Calculated properties

Formula; Symmetry; Method; Volume [Å³/atom]
MgGeV₂O₈; No. 81; HSE06; 20.8
PbLu2Se4; Pnma; r2SCAN+rVV10; 26.3
Sr₃La₄Ge₁₃; No. 63; PBEsol; 24.1
NaGdIn₁₁Al₃F₂₄; No. 65; r2SCAN; 17.1
Mg2CdAs2; P63mc; r2SCAN; 24.4
LiMgB3C3; P6322; r2SCAN+rVV10; 8.7
WNi₂P₄; No. 187; r2SCAN; 13.9
LiVF6; P21; r2SCAN+U+rVV10; 12.2
GdCuHg30Se8S24; Cm; r2SCAN+rVV10; 26.3
Th₇Co₄Ge₂Si₇; No. 6; r2SCAN; 20.6
Li2Al2VO5; C2/m; r2SCAN+U; 8.5
Li2CaBeAl2N4; Pc; HSEsol; 10.0
BiNi₂Re₂SbO₁₄; No. 143; r2SCAN+U+rVV10; 13.7
Sr3MgCdAs2Se2; P2/m; r2SCAN+rVV10; 27.4
FeAlB₂As₄O₁₆; No. 82; r2SCAN+U; 13.8
La2WMoN6; C2; r2SCAN; 16.5
Ti2Ta2Nb3B4C4; Immm; r2SCAN; 10.6
BeZrTa₂N₄; No. 10; r2SCAN; 10.4
BaCa₁₁C₂₄; No. 6; r2SCANh; 16.7
Ca₂MgCrO₆; No. 14; r2SCAN+U; 10.8
Hf₈In₄N₅; No. 187; r2SCAN; 16.1
HfZr3Ti5; P-6m2; r2SCAN; 20.1
ZnGaAlSiN₄; No. 7; HSE06; 10.6
Y₂NS; No. 166; r2SCAN; 17.7